HISS gives fcc Ar (space group Fm3̄m) a CBM effective mass of 0.61 m_e. In experiments on it, the electron mass is 0.45 m_e (solid, from Wannier series of methyl iodide impurity, impurity absorption spectra).

r2SCAN predicts that ZrTiTa2V4Ge4 (space group Pmm2) has a density of states within about 0.4 eV of the Fermi energy of 0.463 states/eV per atom.

v2-sregTM predicts that NbWS2Se2 (space group Pm) (+1.6% biaxial strain in the (001) plane) has a density of states within about 0.4 eV of the Fermi energy of 0.364 states/eV per atom.

PET-OMat-S (machine-learned potential) predicts that TiV₂NiSi₂ (space group R3̄m) (-3% isotropic strain within the (0001) plane) has a mean atomic volume of 15.1 Å³/atom.

r2SCAN gives Pb₂CrWO₆ (space group Fm3̄m) (-1.6% strain applied along the [110] axis) a total magnetic moment per atom of 0.20 μB per atom.

SevenNet-0 (machine-learned potential) predicts that PdPt₂Al₄ (space group C2/m) (remark: without LO-TO splitting) has a highest-frequency Γ mode without LO–TO splitting of 373 1/cm.

BEEF-vdW gives Ta₂VSnSe₈ (space group P3m1) a total magnetic moment per atom of 0.09 μB per atom.

PBEsol gives Ti₂CoAu (space group P4/mmm) (remark: doubtful: it relaxed to a cell whose proportions differ from the given one's by over 8%) a total magnetic moment per atom of 0.15 μB per atom.